DFT results

compound, symmetry, system, method, result
CaAl2O4, P21/m, -, r2SCAN, largest principal value of the r2SCAN BTE lattice thermal conductivity tensor at room temperature 21.60 W/(m·K)
cubic Ti₂C (111) surface, -, -, r2SCAN+rVV10, E_vac − EF 4.7 eV
CdAlSbSe, Pmn21, "temperature: 600, bands: hse06, carriers: holes, doping: 19", r2SCAN's bands fitted to HSE06's (with spin-orbit coupling), input bandgap (HSE06+SOC) 1.41 eV
La1 Te4 Tl1, "P4/nbm, tetragonal", -, phonons at Γ and the response to a field (r2SCAN+rVV10), static permittivity entered in the AMSET transport calculation 18.0; effective polar optical phonon energy 11 meV
Ga1 Te2 Tl1, "I4/mcm, tetragonal", -, a fit to the RPA's screening (on r2SCAN's bands), screening wave vector 1.17 Å⁻¹
O2 Sc1 Y1, "R-3m, rhombohedral", -, r2SCAN, volume 17 Å3/atom
KTi4O8, I4/m, -, r2SCAN, ΔHf -3.2 eV per atom
MgZn4S5, P3m1, -, DD-r2SCANH with spin-orbit coupling, minimum direct energy gap less the fundamental gap with the dielectric-dependent hybrid DD-r²SCANH 0.00 eV